Within r²SCAN, Mn₂CoPtNi₂Al₂ [P4̄m2, no. 115] is found to have a density of states within about 0.4 eV of the Fermi energy of 0.362 states/eV per atom, a spin polarisation in the vicinity of the Fermi level of -0.33 % and a largest local spin magnetic moment μ_spin of 3.556 μ_B.
Within LDA, neutral La on the In site in MgLaZn₂In [I4̄m2, no. 119] (25-atom supercell) is found to have a density of states within about 0.4 eV of the Fermi energy of 0.519 states/eV per atom.
Within WC, Li substituting for Zn (next to 4 Au and 4 Rh) in Rh3AuZn4 [Pmmm] (1 in 16) is found to have a density of states within about 0.4 eV of the Fermi energy of 0.422 states/eV per atom.
Within HSE06, a neutral Nb vacancy in Nb2Pd9Zn [P4/mmm] (24-atom cell) is found to have a density of states within about 0.4 eV of the Fermi energy of 0.456 states/eV per atom.
Within LDA, a P-for-As substitution (4-fold site) in Ca₂Cu₄GeAs₃ [C222, no. 21] (1-in-9 replacement) is found to have a density of states within about 0.4 eV of the Fermi energy of 0.286 states/eV per atom.
A neutral Sn vacancy defect (next to 12 Ag) in Ag₁₁CuSn₃Sb [Pmm2, no. 25] (32-atom supercell) was studied in r²SCAN, where its density of states within about 0.4 eV of the Fermi energy equals 0.279 states/eV per atom.
A neutral Pd vacancy defect (site 4 of 4) in Ta₂Pd₉Au [P4/mmm, no. 123] (24-atom supercell) was studied in vdW-DF-C09, where its density of states within about 0.4 eV of the Fermi energy equals 0.379 states/eV per atom.
Within vdW-DF-cx, CoSi₄ [P3₁21, no. 152] is found to have a density of states within about 0.4 eV of the Fermi energy of 0.232 states/eV per atom.
Within HSE06, La₄Sn₃ [I4̄3d, no. 220] is found to have a density of states within about 0.4 eV of the Fermi energy of 0.397 states/eV per atom.
Within SCAN+rVV10, a Ge-for-Al substitution (5-fold site) in LaCoAl₆ [P4/mmm, no. 123] (1-in-24 replacement) is found to have a density of states within about 0.4 eV of the Fermi energy of 0.346 states/eV per atom.
Within PBEsol, a Si-for-Al substitution in RuCu₃Al₄ [P4/mmm, no. 123] (1-in-16 replacement) is found to have a density of states within about 0.4 eV of the Fermi energy of 0.331 states/eV per atom.
Within r2SCAN+D3(BJ), a neutral Se vacancy (site 5 of 5) in ZrTa2Pt2Se10 [P-3m1] (45-atom cell) is found to have a density of states within about 0.4 eV of the Fermi energy of 0.324 states/eV per atom.
Pb substituting for Ga in La2GaAl5 [Amm2] (1 in 4) was studied in AM05, where its density of states within about 0.4 eV of the Fermi energy equals 0.334 states/eV per atom.
A neutral H interstitial in NbPdGe [P-62m] (27-atom cell) was studied in PBEsol, where its density of states within about 0.4 eV of the Fermi energy equals 0.663 states/eV per atom.
Ba₆Zn₂HgIn₃ [Immm, no. 71] was studied in HSE06, where its density of states within about 0.4 eV of the Fermi energy equals 0.677 states/eV per atom and its formation energy referenced to the Fm3̄m phases of Ba₂ZnIn and Ba₂HgIn equals -0.004 meV atom⁻¹.
Within PBEsol, a neutral Rh-on-Mg antisite in Mg3RhPd2Ga3 [P-62m] (27-atom cell) is found to have a density of states within about 0.4 eV of the Fermi energy of 0.397 states/eV per atom.
Within r2SCAN+SOC, a neutral Sn vacancy (10-fold site) in PtNi2Sn4 [R-3m] (28-atom cell) is found to have a density of states within about 0.4 eV of the Fermi energy of 0.381 states/eV per atom.
U₂Ir₂Tl [P4/mbm, no. 127] was studied in HSE06, where its density of states within about 0.4 eV of the Fermi energy equals 0.609 states/eV per atom, its spin polarisation in the vicinity of the Fermi level equals 23.12 % and its largest local spin magnetic moment μ_spin equals 1.902 μ_B.
Zn substituting for Pd in SrRhPdP2 [I-4m2] (1 in 5) was studied in HSE06, where its density of states within about 0.4 eV of the Fermi energy equals 0.419 states/eV per atom.
A Fe-for-Si substitution (6-fold site) in Pt₂Si₃ [P6₃/mmc, no. 194] (4.17% Fe substitution) was studied in vdW-DF-cx, where its density of states within about 0.4 eV of the Fermi energy equals 0.309 states/eV per atom, its spin polarisation in the vicinity of the Fermi level equals -4.34 %, its total magnetic moment per cell equals 3.076 μ_B and its largest local spin magnetic moment μ_spin equals 2.944 μ_B.
Within r²SCAN, neutral Pd on the Au site in Pd₂AuBi₄ [R3̄m, no. 166] (28-atom supercell) is found to have a density of states within about 0.4 eV of the Fermi energy of 0.437 states/eV per atom.
ordered PtS₀.₈Se₀.₆Te₀.₆ [P3m1, no. 156] was studied in HSE06+D3(BJ), where its density of states within about 0.4 eV of the Fermi energy equals 0.148 states/eV per atom.
Within PBEsol, TiMo₃Al₁₂ [Cm, no. 8] (remark: doubtful: the average over energy may be far from the value at the Fermi level itself, and can even change the other way) is found to have a density of states within about 0.4 eV of the Fermi energy of 0.387 states/eV per atom.
Within PBEsol, a Ce-for-Ba substitution in cubic BaMoO₃ (12.5% Ce substitution) is found to have a density of states within about 0.4 eV of the Fermi energy of 0.686 states/eV per atom.
Ir substituting for Fe in Fe2B [I4/mcm] (1 in 16) was studied in PBEsol, where its density of states within about 0.4 eV of the Fermi energy equals 0.840 states/eV per atom, its spin polarisation in the vicinity of the Fermi level equals -7.50 %, its total magnetic moment per cell equals 25.23 μ_B and its largest local spin magnetic moment μ_spin equals 1.861 μ_B.
Neutral Te on the Pt site (next to 2 S and 4 Te) in ordered PtS₀.₅Se₀.₇₅Te₀.₇₅ [P1, no. 1] (24-atom supercell) was studied in HSE06+D3(BJ), where its density of states within about 0.4 eV of the Fermi energy equals 0.184 states/eV per atom.
An As-for-Sb substitution in Sc₄CuC₂Sb [P6̄m2, no. 187] (1-in-4 replacement) was studied in HISS, where its density of states within about 0.4 eV of the Fermi energy equals 0.416 states/eV per atom.
Within HSE06, a W-for-vanadium substitution in NbVAl₆ [P4/mmm, no. 123] (1-in-4 replacement) is found to have a density of states within about 0.4 eV of the Fermi energy of 0.109 states/eV per atom.
A neutral Mg vacancy defect in MgPt₆Sn [P4/mmm, no. 123] (32-atom supercell) was studied in r²SCAN, where its density of states within about 0.4 eV of the Fermi energy equals 0.652 states/eV per atom.
A Ni-for-Fe substitution in Nb₅Fe [P4/mmm, no. 123] (1-in-4 replacement) was studied in r²SCAN, where its density of states within about 0.4 eV of the Fermi energy equals 1.053 states/eV per atom, its spin polarisation in the vicinity of the Fermi level equals 2.33 %, its total magnetic moment per cell equals 1.519 μ_B and its largest local spin magnetic moment μ_spin equals 2.180 μ_B.
Within r2SCAN+SOC, neutral C in an interstitial position in LuPtAl [Pnma, no. 62] (24-atom supercell) is found to have a density of states within about 0.4 eV of the Fermi energy of 0.421 states/eV per atom.
Within WC, Ba₂CaAu₃Sn₄ [P4̄m2, no. 115] is found to have a density of states within about 0.4 eV of the Fermi energy of 0.513 states/eV per atom.